Formula  Space group  Case  Theory  Remark  Result
aqueous-phase oxidation of the Ge-Ge bond of GeH(OH)2-GeH3 (Ge cluster model) by H2O2 + NH3  -  multi-step oxidation pathway, 3 extra explicit waters, 1 mol L⁻¹ pre-associated etchant  ωB97M-V/SMD//B3LYP-D4  this method missed its lab check; ωB97M-V's barriers for Ge and SiGe are far above those from measured etch rates  gas-phase electronic energy term in the Gibbs free energy barrier ΔG‡ at 25 °C 1.9 kJ mol⁻¹; continuum solvation contribution to the Gibbs energy of activation at 25 °C 36.1 kJ mol⁻¹; ZPE correction to the activation free energy at 25 °C 10.2 kJ mol⁻¹; thermal enthalpy contribution to ΔG‡ at 25 °C -3.5 kJ mol⁻¹; −TΔS contribution to ΔG‡ at 25 °C 64.8 kJ mol⁻¹
O-site N near the a-HfO2/a-InGa3Zn2O8 interface  -  a-InGa3Zn2O8 side, 2.3 Å from interface 1, local coordination 2 Ga + 1 In  TASK  one site in one model; the glass itself may hold the carrier; includes a wider rearrangement of the stack; not converged with the cell's size; its depth differs with its charge; the same calculation in HSE06 missed its lab check  (+5/+4) charge transition level above the a-InGa3Zn2O8 VBM 0.19 eV
corundum (Al2O3)  -  Ge–Zn defect pair (Ge_Al–Zn_Al), charge -1, spin 1/2, about C3 symmetry, nucleus: Al with 6 O at 1.85 to 2.00 Å, 3.56 Å from the atom with the most spin, mean of 3 alike  HSE06  this charge is never the stable one  quadrupole coupling constant CQ(²⁷Al) -3.95 MHz; EFG asymmetry parameter η 0.61; N↑ − N↓ in the atom's Voronoi cell 0.002 electrons; atomic p spin population ρp (PAW sphere) 0.001 electrons; d-orbital spin population in the atom's PAW sphere 0.001 electrons
clean bixbyite Y2O3(111) surface  -  surface Y atom (bonded to 5 O, and to O of the adsorbate; 0.8 Å below the adsorbate-free surface's top heavy atom; one of 2 alike) beside reacted EtOH (split into C2H5O (on Y) and H (on O)), adsorbed at a surface density of 0.52 × 10¹⁴ per cm²  r2SCAN ΔSCF on r2SCAN+rVV10 geometries  its lab check passed, but had no case like this; its calibration, in a metal, may not carry over; other products may be lower; less sure for a transition metal in a compound  Y 3d5/2 BE (vs. E_vac of the adsorbate-free surface, one-point calibration to experiment) 161.06 eV
bare WC(0001), ending in W  -  ordered monolayer of the carboxylic acid C5H10O2 (R-COOH → RCOO* + ½ H2, R = butyl), 5.47 × 10¹⁴ molecules/cm², 2 per cell  BEEF-vdW on rev-vdW-DF2 geometries  not checked against measurements  Φ_bare 5.10 eV
charge-compensated Al-doped tetragonal ZrO2 (P42/nmc) with Al on 12.5% of cation sites and vacancies on 3.12% of O sites  -  -2% biaxial strain relative to the polar phase's (111) plane, lowest-energy orientation for this phase, one Zr28Al4O62 SQS cell  HSE06 on r2SCAN+rVV10 geometries  not checked against measurements; the tetragonal cell is distorted, and is tetragonal only on average  theoretical band gap (counting any defect levels) 5.4 eV
YAG (Al5Y3O12)  -  Sr-on-Y substitution (Sr_Y)  DD-RSH-CAM  -  shortest Sr–O separation, defect charge +1 2.39 Å; Sr displacement from the ideal lattice site, charge state +1 0.05 Å; shortest Sr–O separation, defect charge 0 2.37 Å; Sr displacement from the ideal lattice site, charge state 0 0.05 Å; shortest Sr–O separation, defect charge -1 2.42 Å; Sr displacement from the ideal lattice site, charge state -1 0.00 Å
clean β-Si3N4(0001) slab  -  F atom (bonded to C; one of 6 alike) of intact adsorbed hexafluoroacetylacetone (enol), adsorbed at a surface density of 0.67 × 10¹⁴ per cm²  r2SCAN on r2SCAN+rVV10 geometries  the surface is metastable, as it has a lower form; at best metastable, as a reacted form is lower  ground-state partial charge on F from Bader analysis -0.67 e; q_Bader(F) with the core hole (hole charge included) 0.06 e; number of electrons gained by the adsorbate on core-hole formation from Bader analysis, which overestimates the charge transfer 0.18; initial-state F 1s CLS range over like atoms (max − min) 0.31 eV
4H-SiC  -  Mg–C defect pair (Mg_Si–C_i), most favourable atomic arrangement for each defect charge  DD-r2SCAN  not checked against measurements  charge-state -2 relaxation volume, Fermi level pinned to the valence band edge 18.4 Å³; trace of the relaxation volume tensor for q = -2, EF at the CBM 17.4 Å³; strain derivative of the defect formation energy, dE_f/dε, for biaxial tension in the (001) plane, q = -2, EF at the VBM -455 meV/%; dE_f/dε for uniaxial stress ∥ [100] (ε > 0 in tension, q = -2, EF = E_VBM, min. over orientations) -301 meV/%; formation energy change per unit tensile strain under [100] uniaxial stress, highest value over orientations, q = -2, EF at the valence band maximum -122 meV/%
amorphous In-Zn oxide (In:Zn = 1:3)  -  Zn atom (bonded to 4 O; 3.11 Å from the defect) at interstitial H (charge -1; as H on metal; nearest metals Zn at 1.5 Å, Zn at 1.8 Å, Zn at 2.1 Å, Zn at 2.7 Å and Zn at 3.1 Å)  LAK on r2SCAN geometries  such values missed their lab check; a learned potential made the glass; usually not the lowest form at this charge; the sign means little, as η is near 1  ⁶⁷Zn quadrupolar coupling constant C_Q 14.7 MHz
wurtzite ZnO(10-10) fluorinated to 11.9 F/nm²  -  surface F atom (bonded to Zn, and to Ga of the adsorbate; 0.3 Å below the adsorbate-free surface's top heavy atom) beside reacted GaMe3 (split into C2H6Ga (on F and O) and CH3 (on Zn)), adsorbed at a surface density of 0.75 × 10¹⁴ per cm²  HSE06 ΔSCF on r2SCAN+rVV10 geometries  its lab check passed, but had no case like this; the surface is metastable, as it has a lower form; other products may be lower  F 1s BE (vs. E_vac of the adsorbate-free surface, one-point calibration to experiment) 691.31 eV
RuAl(110)/Pca2_1-Hf0.5Zr0.5O2(001)/RuAl(110) heterostructure under short-circuit boundary conditions  -  8 cation planes, ordered alloy, strained CsCl-type RuAl (film lattice), abrupt monodomain, P vs cubic fluorite, +1/2 F per outermost cation at the top interface, P toward the top interface  PBEsol with a finer k-mesh on r2SCAN+rVV10 geometries  not checked against measurements; includes any change in the interface's reconstruction  energy change from the stoichiometric interface (relative to F2 at 0 K, uncorrected) -3.94 eV per F added
Ir(111) precovered with a quarter monolayer of fcc-hollow O in a (2×2) arrangement  -  reaction RuCp2 → C10H9Ru* + H* (dissociative adsorption), A = 1.02 nm² per surface cell  r2SCAN+rVV10  this method missed its lab check on barriers; a higher saddle may lie on the way; the saddle covers only a later part of the step; the saddle covers only part of the step  activation energy of the reverse reaction 0.05 eV
amorphous phase of In-Ga-Zn-O with 3:1:2 cation stoichiometry  -  Zn atom (bonded to 5 O; 3.69 Å from the defect) at an O vacancy holding two H (charge +2; as one H on metal and a hydroxyl; the missing O was bonded to 4 In; nearest metals In at 2.1 Å, In at 2.3 Å, In at 2.3 Å, In at 2.6 Å and Ga at 3.5 Å)  r2SCAN  such values missed their lab check; a learned potential made the glass  ⁶⁷Zn quadrupolar coupling constant C_Q 18.0 MHz; EFG asymmetry parameter η 0.28
amorphous phase of In-Ga-Zn-O with 2:3:1 cation stoichiometry  -  Ga atom (with a share of the trapped electrons; neighbours O at 1.88, 1.90 and 2.02 Å; nearest metal Ga at 2.44 Å; 1.7 Å from the defect) at an O vacancy (charge 0; the missing O was bonded to 2 Ga and 1 Zn; nearest metals Ga at 1.6 Å, Ga at 1.7 Å, Zn at 2.7 Å, Ga at 3.4 Å and Zn at 3.5 Å)  r2SCAN ΔSCF  not checked against measurements; a learned potential made the glass  ΔEB(Ga 2p) with respect to the pristine-film Ga average 0.07 eV
amorphous InGaZnO4 of low density (5.24 g/cm³)  -  Zn atom (neighbours O at 1.94, 1.95, 2.08 and 2.08 Å; nearest metal Zn at 3.09 Å; 2.57 Å from the defect) at interstitial H (charge +1; as a hydroxyl; nearest metals Zn at 2.5 Å, Zn at 2.6 Å, Ga at 3.3 Å, Zn at 3.4 Å and In at 3.4 Å)  LAK on r2SCAN geometries  such values missed their lab check; a learned potential made the glass; includes a lasting rearrangement of the glass  ⁶⁷Zn quadrupolar coupling constant C_Q 24.5 MHz; EFG asymmetry parameter η 0.41
zinc-blende SiGe  -  Nb-on-Si substitution (Nb_Si), an ordered alloy, charge 0, spin 1/2, about D2d symmetry, nucleus: Ge with 3 Si at 2.39 to 2.40 Å and 1 Nb at 2.54 Å, 2.54 Å from the atom with the most spin, mean of 4 alike  r2SCAN on HSE06 geometries  -  N↑ − N↓ in the atom's Voronoi cell 0.007 electrons
a-In-Zn-O (cation ratio In:Zn = 2:1)  -  Zn atom (bonded to 4 O at 1.87 to 2.11 Å), defect-free, melt-quenched sample 6  LAK on r2SCAN geometries  such values missed their lab check; a learned potential made the glass; the sign means little, as η is near 1  ⁶⁷Zn quadrupolar coupling constant C_Q -26.1 MHz
heavily doped AlSb (F-43m) with 3.12% substitution of Sb by O ([O] = 5.4×10²⁰ cm⁻³)  -  neutral dopants repeated periodically, r2SCAN-rVV10 lattice constants of the undoped host, site symmetry 3m, SOC neglected  LAK on r2SCAN geometries  not checked against measurements  doping-induced shift of the lowest sublevel of the split conduction band edge (majority spin) 0.010 eV; percentage spectral weight in the lowest-lying majority-spin level of the split conduction band bottom 78 %; change in energy on doping of the second-lowest component of the split majority-spin conduction band edge 0.244 eV; spectral weight of the second-lowest level into which the conduction band edge splits, majority spin 9 %
AlGa7As8  F-43m  Sb-on-Al substitution (Sb_Al), ordered alloy, elemental reference states for all atomic chemical potentials  HSE06  not checked against measurements  midgap formation energy 2.79 eV; preferred defect charge q with the electron chemical potential at mid-gap 2 e; formation energy E_f of the defect with charge +2 for a Fermi level at the top of the valence band 1.30 eV; formation energy E_f of the defect with charge +1 for a Fermi level at the top of the valence band 2.16 eV; formation energy E_f of the defect with charge 0 for a Fermi level at the top of the valence band 3.42 eV
surface reaction CHC(C)O_ads → CCO_ads + CH_ads at the Al/Ru-terminated (110) surface of RuAl  -  -  RPBE//rev-vdW-DF2  -  intrinsic activation energy of the surface step, from the adsorbed reactant 0.15 eV
AlTi2C  P6_3/mmc  Cd-on-C substitution (Cd_C)  optB86b-vdW on r2SCAN geometries  not checked against measurements  Cd impurity formation energy, referenced to bulk Cd and diamond 7.76 eV
clean (110) surface of tungsten  -  intact adsorbed RuCpEt(CO)2, adsorbed at a surface density of 0.88 × 10¹⁴ per cm²  r2SCAN on r2SCAN+rVV10 geometries  -  adsorbate-modified work function 3.84 eV
bare AlN(10-10) surface  -  ordered monolayer of the phosphonic acid C11H26NO3P (R-PO(OH)2 → RPO3H* + H*, R = 11-aminoundecyl, H* on a surface anion), 4.32 × 10¹⁴ molecules/cm², 2 per cell  rev-vdW-DF2  not checked against measurements; protons moved, so the layer isn't quite the equation's product; the molecules pull a cation off the surface, and may etch it  energy of reaction per attached molecule starting from the unfunctionalised substrate and the gas (negative if downhill) -6.51 eV; energy change per unit area on reaction of the gas with the uncoated surface (negative if energy is released) -28.1 eV/nm²